{"formula": "Ir", "sg": "Fm-3m", "case": "free-standing 1.11 nm thick (111) film, 5 atomic layers", "xc": "r2SCAN", "remark": "this method missed its lab check on elements' work functions", "work function Φ [eV]": 5.57}
{"formula": "an adlayer of atomic Cl on Si-terminated tetragonal WSi2(112)", "case": "1.24 nm² cell", "xc": "rev-vdW-DF2", "remark": "the surface itself rearranges", "Φ at 10.5 adsorbates per nm² [eV]": 5.43, "average Bader charge per adsorbate at a coverage of 10.5 nm⁻² [e]": -0.69}
{"formula": "Ru", "sg": "#194", "case": "freestanding 1.41-nm-thick (10-10)-oriented thin film, 12 atomic planes, both surfaces ending in Ru 0.78 Å above the adjacent plane as cut", "xc": "RPBE on rescaled r2SCAN geometries", "remark": "this method missed its lab check on elements' work functions", "work function Φ [eV]": 4.60}
{"formula": "bare TiSi2 (C54) (001)", "case": "full inhibitor layer of aniline (bound by aniline → C6H6N* + H*), 1.57 nm² supercell, coverage of 4.5 molecules/nm²", "xc": "r2SCAN+rVV10", "remark": "the full layer is bonded otherwise than a lone molecule; the slab has a lower form", "Φ [eV]": 3.91}
{"formula": "Cu", "sg": "#225", "case": "freestanding 0.41-nm-thick (111)-oriented thin film, 2-layer slab", "xc": "PBEsol on rescaled r2SCAN geometries", "remark": "this method missed its lab check on elements' work functions", "work function Φ [eV]": 4.86}
{"formula": "initially bare RuAl(110), after adsorbing 8.0 O per nm²", "case": "1.00 nm² cell", "xc": "RPBE//r2SCAN+rVV10", "remark": "a rebuilt layer, which a real surface needn't reach; r2SCAN+rVV10 missed its lab check on level shifts; r2SCAN+rVV10's magnetism here may be an artefact", "Φ [eV]": 4.74, "Φ(modified) − Φ(unmodified) [eV]": 0.16}
{"formula": "adsorbate-free Al(110)", "case": "A = 0.90 nm² per surface cell", "xc": "RPBE//r2SCAN+rVV10", "Φ [eV]": 4.03}
{"formula": "Si-terminated Mo5Si3(110) with an adlayer of H atoms", "case": "lateral cell area: 1.01 nm²", "xc": "rev-vdW-DF2", "Φ at 8.0 adsorbates per nm² [eV]": 4.84, "average Bader charge per adsorbate at a coverage of 8.0 nm⁻² [e]": -0.51, "Φ at 9.9 adsorbates per nm² [eV]": 4.80, "average Bader charge per adsorbate at a coverage of 9.9 nm⁻² [e]": -0.51, "Φ at 11.9 adsorbates per nm² [eV]": 4.74, "average Bader charge per adsorbate at a coverage of 11.9 nm⁻² [e]": -0.48}
{"formula": "Re (single atom) / free-standing pristine 1L 1T-TiS2", "case": "landing site, 48 atoms in the sheet supercell", "xc": "r2SCAN+rVV10", "work function of the atom-bearing side [eV]": 5.38}
{"formula": "CoSi2", "sg": "Fm-3m", "case": "free-standing 3.07 nm thick (111) film, 30 atomic layers, both faces Si-terminated and cut 0.77 Å above the next Co layer", "xc": "RPBE on rescaled r2SCAN geometries", "remark": "this method missed its lab check on elements' work functions", "work function Φ [eV]": 4.99}
{"formula": "BH-covered Mo(111)", "case": "lateral cell area: 1.2 nm²", "xc": "rev-vdW-DF2", "Φ at 11.6 adsorbates per nm² [eV]": 4.85, "average Bader charge per adsorbate at a coverage of 11.6 nm⁻² [e]": -0.56, "Φ at 14.1 adsorbates per nm² [eV]": 4.56, "average Bader charge per adsorbate at a coverage of 14.1 nm⁻² [e]": -0.48, "Φ at 17.5 adsorbates per nm² [eV]": 4.68, "average Bader charge per adsorbate at a coverage of 17.5 nm⁻² [e]": -0.36}
{"formula": "TaN", "sg": "#187", "case": "freestanding 0.51-nm-thick (10-10)-oriented thin film, Ta-terminated upper face, dissimilar lower face, 4 atomic layers", "xc": "PBEsol on rescaled r2SCAN geometries", "remark": "this method missed its lab check on elements' work functions", "electron work function W, mean of the top and bottom sides [eV]": 5.57}
{"formula": "adsorbate layer of PF3 on Si-terminated RhSi(011) with the MnP structure (axes c > a > b)", "case": "lateral cell area: 1.58 nm²", "xc": "rev-vdW-DF2", "Φ at 0.6 adsorbates per nm² [eV]": 4.99, "average Bader charge per adsorbate at a coverage of 0.6 nm⁻² [e]": -0.03, "Φ at 1.3 adsorbates per nm² [eV]": 5.11, "average Bader charge per adsorbate at a coverage of 1.3 nm⁻² [e]": -0.03, "Φ at 1.9 adsorbates per nm² [eV]": 5.21, "average Bader charge per adsorbate at a coverage of 1.9 nm⁻² [e]": -0.02}
{"formula": "TiN (100) surface, bare before adsorption, with 1.4 × 10¹⁴ F atoms/cm² adsorbed", "case": "A = 0.71 nm² per surface cell", "xc": "RPBE//r2SCAN+rVV10", "Φ [eV]": 3.51, "Φ(modified) − Φ(unmodified) [eV]": 0.87}
{"formula": "disordered RuO2 layer on Ru(0001), with 3.8 OH per nm² (a model of ruthenium's native oxide)", "case": "inhibitor layer of butanethiol (bound by BuSH + OH* → C4H9S* + H2O), 1.57 nm² cell, 0.6 molecules per nm²", "xc": "r2SCAN+rVV10", "remark": "one patch of a glass that a learned potential made; sensitive to the site", "Φ [eV]": 5.19}
{"formula": "AlTi", "sg": "#123", "case": "freestanding 0.23-nm-thick (111)-oriented thin film, orientation relative to the four-atom cell axes, thickness of 1 atomic plane", "xc": "PBEsol on rescaled r2SCAN geometries", "remark": "this method missed its lab check on elements' work functions", "work function Φ [eV]": 4.46}
{"formula": "NH3 adsorbate layer on the mixed Ni–Si termination of NiSi(010) (axis convention b < a < c)", "case": "lateral cell area: 1.16 nm²", "xc": "rev-vdW-DF2", "Φ at 6.9 adsorbates per nm² [eV]": 2.20, "average Bader charge per adsorbate at a coverage of 6.9 nm⁻² [e]": -0.11}
{"formula": "an adlayer of atomic Si on Si-terminated NbSi2(10-12)", "case": "1.53 nm² cell", "xc": "rev-vdW-DF2", "Φ at 11.7 adsorbates per nm² [eV]": 4.70, "average Bader charge per adsorbate at a coverage of 11.7 nm⁻² [e]": -0.05, "Φ at 13.7 adsorbates per nm² [eV]": 4.68, "average Bader charge per adsorbate at a coverage of 13.7 nm⁻² [e]": -0.04}
{"formula": "atomic Cl adlayer on Pt(111)", "case": "lateral cell area: 1.29 nm²", "xc": "rev-vdW-DF2", "remark": "the surface itself rearranges; lies above a mixture of thinner and denser layers in rev-vdW-DF2", "Φ at 12.4 adsorbates per nm² [eV]": 6.36, "average Bader charge per adsorbate at a coverage of 12.4 nm⁻² [e]": -0.22}
{"formula": "NO-covered W(110)", "case": "lateral cell area: 1.14 nm²", "xc": "rev-vdW-DF2", "remark": "at best metastable in rev-vdW-DF2", "Φ at 0.9 adsorbates per nm² [eV]": 5.21, "average Bader charge per adsorbate at a coverage of 0.9 nm⁻² [e]": -1.40, "Φ at 3.5 adsorbates per nm² [eV]": 5.67, "average Bader charge per adsorbate at a coverage of 3.5 nm⁻² [e]": -1.40, "Φ at 5.3 adsorbates per nm² [eV]": 5.91, "average Bader charge per adsorbate at a coverage of 5.3 nm⁻² [e]": -1.34}
{"formula": "ScAl3", "sg": "#221", "case": "free-standing wire, 1.68 nm across and running along [111],, 92-atom Al69Sc23 repeat unit", "xc": "RPBE on rescaled r2SCAN geometries", "remark": "this method missed its lab check on elements' work functions", "work function Φ [eV]": 3.73}
{"formula": "adlayer of TiCp on Si-terminated TiSi(210) (axes b < c < a)", "case": "lateral cell area: 1.95 nm²", "xc": "rev-vdW-DF2", "remark": "at best metastable in rev-vdW-DF2", "Φ at 4.6 adsorbates per nm² [eV]": 3.11, "average Bader charge per adsorbate at a coverage of 4.6 nm⁻² [e]": 0.21}
{"formula": "AlNi", "sg": "#221", "case": "freestanding 1.82-nm-thick (110)-oriented thin film, 9-layer slab", "xc": "PBEsol on rescaled r2SCAN geometries", "remark": "this method missed its lab check on elements' work functions", "work function Φ [eV]": 4.84}
{"formula": "Ta", "sg": "#229", "case": "freestanding 1.16-nm-thick (100)-oriented thin film, 7-layer slab", "xc": "PBEsol on rescaled r2SCAN geometries", "remark": "this method missed its lab check on elements' work functions", "work function Φ [eV]": 3.90}
{"formula": "CH overlayer on tetragonal MoSi2(112) with Si termination", "case": "lateral cell area: 1.24 nm²", "xc": "rev-vdW-DF2", "Φ at 0.8 adsorbates per nm² [eV]": 4.45, "average Bader charge per adsorbate at a coverage of 0.8 nm⁻² [e]": -1.67, "Φ at 3.2 adsorbates per nm² [eV]": 4.19, "average Bader charge per adsorbate at a coverage of 3.2 nm⁻² [e]": -1.69, "Φ at 9.7 adsorbates per nm² [eV]": 3.45, "average Bader charge per adsorbate at a coverage of 9.7 nm⁻² [e]": -1.79}
{"formula": "coherently strained Ta film on clean Ti-terminated TiN(111)", "case": "2 ML", "xc": "r2SCAN+rVV10", "remark": "the slab's magnetism may be an artefact", "WF [eV]": 4.89, "closest film–substrate contact to Ti, first film layer [angstrom]": 2.86, "mean Bader charge per first-layer atom [e]": -0.26, "abs(ms) per atom in the topmost layer, Hirshfeld partitioning [μ_B]": 0.14, "d-band centre of the outermost atomic layer, referenced to the Fermi energy [eV]": 1.22}
{"formula": "atomic H overlayer on the Si-Ti co-terminated (0001) face of Ti5Si3", "case": "lateral cell area: 1.44 nm²", "xc": "rev-vdW-DF2", "remark": "the program warned about an electronic state", "Φ at 0.7 adsorbates per nm² [eV]": 4.52, "Φ at 20.8 adsorbates per nm² [eV]": 4.55, "average Bader charge per adsorbate at a coverage of 20.8 nm⁻² [e]": -0.61}
{"formula": "epitaxial Re strained to the in-plane lattice of Rh(110)", "case": "3 ML", "xc": "r2SCAN+rVV10", "remark": "the slab's magnetism may be an artefact", "WF [eV]": 4.71, "closest film–substrate contact to Rh, first film layer [angstrom]": 2.68, "mean Bader charge per first-layer atom [e]": 0.32, "abs(ms) per atom in the topmost layer, Hirshfeld partitioning [μ_B]": 0.01, "d-band centre of the outermost atomic layer, referenced to the Fermi energy [eV]": -0.77}